Computed values

crystal  symmetry  system  method  result
Pt2PdAl  Fmmm, orthorhombic  -  HSEsol  N(E) within ~0.4 eV of EF 0.411 states/eV per atom
Ti3B4  C2/m, monoclinic  point defect Cl_B (9-fold site), 1/20 substitution  r²SCAN  N(E) within ~0.4 eV of EF 0.309 states/eV per atom
Au3Ag2Bi3  P63/mcm  -  HSE  N(E) within ~0.4 eV of EF 0.334 states/eV per atom
Ca4Ir4SO13  C2, monoclinic  two widely spaced dopants  GGA-PBEsol  N(E) within ~0.4 eV of EF 0.645 states/eV per atom; pair interaction energy (negative = attractive) 0.005 eV
Ru3PtNi3Ge4  P3m1, trigonal  neutral point defect V_Ge (8-fold site), 33-site supercell  GGA-PBEsol  N(E) within ~0.4 eV of EF 0.783 states/eV per atom
GeSe  P6_3/mmc, hexagonal  -  GGA-PBEsol  N(E) within ~0.4 eV of EF 0.236 states/eV per atom
NbPtGe  Pnma, orthorhombic  -  MS-B86bl  N(E) within ~0.4 eV of EF 0.562 states/eV per atom
ordered Ta0.5Nb0.5S2  I4_1md, tetragonal  -  r²SCAN  N(E) within ~0.4 eV of EF 0.508 states/eV per atom